AM05 gives the tetragonal Cs₂SnBr₄I₂ (100) surface [I4/mmm] (11.9 Å thick layer) an IP of 6.1 eV.
r2SCAN+D3(BJ) predicts that the trigonal RbPtO₆I (112̄0) surface [P312] (5.2 Å thick layer) has an IP of 6.2 eV.
GGA-PBEsol gives the (11-20) surface of Cd5SSe3Te [R3m] (8.6 Å film) an IP of 5.6 eV.
r2SCAN+D3(BJ)-ATM predicts that a two-dimensional (2D) nanosheet of monoclinic SnSSe [C2/m] (2-layer slab) has an IP of 6.5 eV.
DFT-LDA predicts that the (100) surface of SnSi4C2Ge3 [Imm2] (7.0 Å film) has an IP of 4.9 eV.
MS1 gives the (001) surface of LaAuS2 [Pmma] (17.3 Å film) an IP of 4.3 eV.
r2SCAN meta-GGA gives the (10-10) surface of CsNa2Bi [P-3m1] (9.7 Å film) an IP of 1.8 eV.
r2SCAN meta-GGA predicts that the orthorhombic BiGaO₃ (001) surface [Pcca] (5.0 Å thick layer) has an IP of 5.3 eV.
r2SCAN meta-GGA predicts that the orthorhombic MgHgS₂ (010) surface [Pna2₁] (4.1 Å thick layer) has an IP of 6.4 eV.
GGA-PBEsol gives a neutral fluorine vacancy (V_F) (site 6 of 6) in a sheet of MnTa₂F₁₂ (30-atom simulation cell) an IP of 5.3 eV.
MGGAC gives the monoclinic CdSbSe₂I (100) surface [C2/m] (13.5 Å thick layer) an IP of 5.9 eV.
r2SCAN+D3(BJ) predicts that a two-dimensional (2D) nanosheet of monoclinic ZrSn₂S₅Se [Cm] (1 ML) has an IP of 6.5 eV.